{"formula": "NaCaAlH6", "sg": "F-43m", "xc": "PBEsol", "energy of formation [eV per atom]": -0.30}
{"formula": "BaRh2Sb2", "sg": "I4/mmm", "xc": "r2SCAN+rVV10", "net moment [μB per atom]": 0.00}
{"formula": "TlCdGaS4", "sg": "I-4", "xc": "G₀W₀@r2SCAN", "calculated band gap by G0W0 [eV]": 2.47}
{"formula": "Mg3PN", "sg": "Pnma", "xc": "r²SCAN", "volume [Å³ per atom]": 14.4}
{"formula": "3C-SiC, doped with 10^17 cm⁻³ Al, grown at 1600 °C with anion share 1", "xc": "VASP (PBEsol with hybrid band edges)", "log10 of the holes per cm³": 16.98, "log10 of the compensating charge per cm³": 14.08, "log10 of the solubility per cm³": 19.39, "supersaturation [eV]": -1.17}
{"formula": "RhIr4CuIn2B2", "sg": "P4/mbm", "xc": "r²SCAN", "net moment [μB per atom]": 0.00}
{"formula": "Be4SbTe2I", "sg": "I-42m", "xc": "r2SCAN+rVV10", "density [g/cm³]": 4.87, "energy above competing phases [meV/atom]": 109, "cohesive energy [eV/atom]": 3.34}
{"formula": "tetragonal BaNi2As2", "case": "(0 0 1)-oriented surface, no spin", "xc": "r²SCAN", "surface energy [J/m²]": 0.73}
{"formula": "KNaHg2F6", "sg": "Pmc2_1", "xc": "r²SCAN", "net moment [μB per atom]": 0.00}
{"formula": "NbCuGa2", "sg": "P4/mmm", "xc": "PBE", "volume [Å³ per atom]": 15.1}
{"formula": "auricupride (Cu3Au)", "case": "(1 1 1)-oriented surface", "xc": "PBE", "surface energy [J/m²]": 1.12}
{"formula": "LiLa2Rh2", "sg": "P4/mbm", "case": "(201) surface", "xc": "r²SCAN", "work function [eV]": 3.02}